SevenNet-0 (machine-learned potential) predicts that GaAl2P3O12 (space group C2, monoclinic) has an energy of mixing from GaPO4 and AlPO4 in the P3121 structure of 0.438 meV/atom.